DFT results

optB88-vdW//r2SCAN+rVV10 run on hydroxylated hexagonal La2O3(0001) (10.0 OH/nm²), reaction O-H* + SiMe3(NMe2) → O-SiMe3* + HNMe2 (SiMe3(NMe2) = (dimethylamino)trimethylsilane), 1.20 nm² cell (remark: r2SCAN+rVV10 missed its lab check on barriers; the slab has a lower form; the surface has many forms, and lower ones may exist) finished: barrier height measured from the adsorbed state = 1.10 eV, apparent barrier (transition state vs. separated reactants) = 0.22 eV
r2SCAN+rVV10 with HSE06 band edges + a hydrogenic model with r2SCAN's band mass run on rhombohedral antimony tritelluride, Na substituting for Sb (Na_Sb), in the growth that favours it most, with chemical potentials relative to the elements of -1.77 eV for Na and -0.28 eV for Sb (remark: an unsure finite-size correction; not checked against measurements) finished: energy of formation for net charge 0 with the electron chemical potential at the VBM = 0.19 eV, energy of formation for net charge -1 with the electron chemical potential at the VBM = 0.19 eV
ωB97M-V//ωB97X-D3(BJ) run on the gas-phase dissociative electron attachment e⁻ + RuOBr2 → RuBr2⁻ + O (remark: not checked against measurements; unsure, as CCSD(T) disagrees; a ground state's spin is unsure) finished: thermochemical threshold at 0 K = 1.19 eV
DFT-r2SCAN run on interstitial Cl in a non-crystalline In-Ga-Zn mixed oxide (In:Ga:Zn = 1:1:2 by moles of metal), Fermi level at the conduction band minimum, against ½Cl2 (remark: a learned potential made the glass; not checked against measurements) finished: σ(E_f) over sites, q = -1 = 0.31 eV
harmonic transition-state theory on rev-vdW-DF2 run on fragmentation of surface-bound CH3NCH into surface-bound CH3N and CH on the silicon-terminated (10-11) face of MoSi2 in its hexagonal form (remark: this method missed its lab check on barriers; the barrier may be too low, as DFT didn't follow the whole path) finished: decadic logarithm of the forward rate coefficient in s⁻¹ at 200 °C = 1.9, decadic logarithm of the forward rate coefficient in s⁻¹ at 300 °C = 3.9, decadic logarithm of the forward rate coefficient in s⁻¹ at 400 °C = 5.3, log10 of the reverse reaction rate per site in s⁻¹ at unit coverages and 300 °C = 0.6
DFT-r2SCAN run on amorphous In-Ga-Zn oxide (In:Ga:Zn = 1:4:1), Zn atom (neighbours O at 1.91, 1.98, 1.99 and 2.00 Å; nearest metal In at 2.99 Å; 2.2 Å from the defect) at an O vacancy (charge +1; the missing O was bonded to 2 Ga and 1 Zn; nearest metals Ga at 1.8 Å, Ga at 1.9 Å, Zn at 2.2 Å, Zn at 3.6 Å and Zn at 3.7 Å) (remark: a learned potential made the glass; this form is never the stable one in HSE06) finished: s-channel spin population in the atom's projector augmented-wave sphere = -0.002 electrons, atomic p spin population (PAW sphere) = -0.001 electrons, d spin density integrated over the atom's PAW sphere = 0.009 electrons
r2SCAN+rVV10//rev-vdW-DF2 run on cyclo[CH2CH2CH2CH2CHCH]* -> cyclo[CH2CH2CH2CHCHCH]* + H* on Si-terminated Mo5Si3(110) (remark: not checked against measurements) finished: energy of reaction with all species adsorbed separately = 0.23 eV
r2SCAN+rVV10 run on one Sc atom on free-standing monolayer graphene with three missing atoms forming a trivacancy, where it lands (remark: this method missed its lab check) finished: vertical distance from the sheet midplane = 0.56 Å
r2SCAN+rVV10//rev-vdW-DF2 run on *CH3I → *CH3 + *I on Al3Ta(110) (Al-terminated) (remark: the same calculation in rev-vdW-DF2 missed its lab check) finished: forward activation barrier from the adsorbed reactant = 0.65 eV, E_TS relative to the gas-phase reactant = 0.16 eV
PBEsol + transition-state theory with r2SCAN vibrations run on palladium monosilicide (space group Pnma), 0.2 at.% excess Si (remark: the same calculation in r2SCAN missed its lab check on diffusion in compounds; a lower path may exist) finished: activation energy for net-transport (non-tracer) diffusion of whole formula units along the c axis at 300 °C = 2.32 eV, common logarithm of the c-axis net-transport diffusivity (not the tracer value) of whole formula units in cm²/s at 100 °C = -34.9, common logarithm of the c-axis net-transport diffusivity (not the tracer value) of whole formula units in cm²/s at 300 °C = -23.4, common logarithm of the c-axis net-transport diffusivity (not the tracer value) of whole formula units in cm²/s at 400 °C = -20.4
DFT-PBEsol run on molybdenum (space group Im-3m), substitutional Cl (Cl_Mo) (remark: not checked against measurements) finished: site energy of Cl relative to its most favourable site, E_f − E_f,min = 0.00 eV
PBEsol on r2SCAN geometries run on non-crystalline HfO2 confined between the (001) faces of two TiN electrodes, O vacancy (2.0 Å into the amorphous HfO2 from the electrode's outer plane; nearest its centre are O at 1.7 Å, Hf at 1.7 Å and Hf at 1.8 Å) in a stack (remark: atoms' shifts narrowly missed their lab check; one small model of the interface; the stack has a lower, rebuilt form) finished: defect-induced O 1s BE shift in the initial-state approximation (one atom, 1.7 Å from the defect center) = 0.90 eV, defect-induced Hf 4f BE shift in the initial-state approximation (one atom, 1.7 Å from the defect center) = 0.29 eV, defect-induced Hf 4f BE shift in the initial-state approximation (one atom, 1.8 Å from the defect center) = -0.05 eV, defect-induced Ti 2p BE shift in the initial-state approximation (one atom, 2.1 Å from the defect center) = -0.60 eV, change in N 1s binding energy on introducing the defect (initial-state model, single atom, lower in value of 2 kinds of site 2.8 Å from the defect centre) = 0.00 eV, initial-state N 1s core-level shift (CLS) in binding energy due to the defect for a single atom at 2.8 Å from its centre (higher in value of 2 inequivalent sites there) = 0.17 eV